Calculated properties

Σ51 (117)[1-10] symmetric tilt grain boundary in CsCl-type RuAl
functional: DFT-PBEsol
remark: not checked against measurements
interfacial energy of the grain boundary: 1.567 J m⁻²

(213) twin boundary of C11b-structured WSi₂
functional: DFT (r2SCAN)
remark: not checked against measurements
specific grain boundary energy: 1.107 J m⁻²
excess volume per area, ΔV/A: 0.09 angstrom

asymmetric 33.6° grain boundary (-2 -13 5)/(-3 -3 2) (Σ33) in CsCl-type RhAl
functional: RPBE
remark: not checked against measurements
specific grain boundary energy: 1.42 J m⁻²

the Σ3 (110) twist grain boundary in bcc Ta
functional: DFT-PBEsol
remark: the same calculation in r2SCAN missed its lab check
interfacial energy of the grain boundary: 0.294 J m⁻²

the asymmetric 45.0° grain boundary (4 -4 1)/(-1 -14 10) (Σ99) in CsCl-type NiAl
functional: DFT (r2SCAN)
remark: not checked against measurements
specific grain boundary energy: 1.38 J m⁻²

asymmetric 78.6° tilt grain boundary about [110], (0 0 1)/(-7 7 2) in bcc Mo
functional: DFT (r2SCAN)
remark: not checked against measurements
specific grain boundary energy: 1.88 J m⁻²

Σ7 (321)[-111] symmetric tilt grain boundary in L12 Al3Sc
functional: RPBE
remark: not checked against measurements
interfacial energy of the grain boundary: 0.938 J m⁻²

Σ55 (756)[11-2] symmetric tilt grain boundary in fcc Cu
functional: DFT-PBEsol
remark: the same calculation in r2SCAN missed its lab check
interfacial energy of the grain boundary: 0.767 J m⁻²

asymmetric 43.1° grain boundary (3 -15 5)/(13 -9 3) (Σ37) in fluorite NiSi2
functional: DFT-PBEsol
remark: not checked against measurements
specific grain boundary energy: 0.96 J m⁻²

(41-52) twin boundary of MoP in its WC-type structure
functional: DFT-PBEsol
remark: not checked against measurements
interfacial energy of the grain boundary: 1.919 J m⁻²

Σ43 (761)[-111] symmetric tilt grain boundary in fcc Rh
functional: DFT (r2SCAN)
remark: this method missed its lab check; a lower structure may exist; may depend on the cell's size
specific grain boundary energy: 1.335 J m⁻²
excess volume per area, ΔV/A: 0.24 angstrom

Σ13 (111) twist grain boundary in fcc Ir
functional: DFT-PBEsol
remark: the same calculation in r2SCAN missed its lab check
interfacial energy of the grain boundary: 0.961 J m⁻²

Σ19 (331)[1-10] symmetrical tilt grain boundary in body-centered cubic tungsten
functional: RPBE
remark: the same calculation in r2SCAN missed its lab check
interfacial energy of the grain boundary: 2.492 J m⁻²

(110) twin boundary in B20 CoSi
functional: DFT-PBEsol
remark: not checked against measurements; a lower structure may exist
interfacial energy of the grain boundary: 1.160 J m⁻²

Σ11 (77-1)/(-5-57)[1-10] asymmetric tilt grain boundary in rock-salt TiN
functional: DFT (r2SCAN)
remark: not checked against measurements
specific grain boundary energy: 2.447 J m⁻²
excess volume per area, ΔV/A: 0.51 angstrom

the Σ5 (210)[001] symmetric tilt grain boundary in rutile TiO2
functional: hybrid DFT (HSE06)
remark: not checked against measurements; may depend on the cell's size; a lower structure may exist
interfacial energy of the grain boundary: 0.798 J m⁻²